CsTbSiS4 (P212121) by r2SCAN+rVV10 → formation energy -1.70 eV/atom
Rb2TlCdF6 (I4/m) by DFT (r2SCAN) → formation energy -2.49 eV/atom
CsRb5Cl6 (C2/m) by r2SCAN+rVV10 → formation energy -2.28 eV/atom
Ni2RhGa (I-4m2) by DFT (r2SCAN) → formation energy -0.31 eV/atom
Hg3Cd3Sb2Br6 (P-3m1) by r2SCAN+rVV10 → formation energy -0.63 eV/atom
VP2O7 (C2/c) by r2SCAN+U → formation energy -2.44 eV/atom
RbAgZrSeS2 (P21/m) by r2SCAN+rVV10 → formation energy -1.37 eV/atom
Co14Al (P42/mnm) by DFT (r2SCAN) → formation energy 0.02 eV/atom
Sc4CoNi2Rh (R-3m) by DFT (r2SCAN) → formation energy -0.57 eV/atom
HfZr3N2 (P-3m1) by DFT (r2SCAN) → formation energy -1.35 eV/atom
YMg2Ge2 (I4/mmm) by DFT (r2SCAN) → formation energy -0.50 eV/atom
SrIr2Al3 (Cmcm) by DFT (r2SCAN) → formation energy -0.82 eV/atom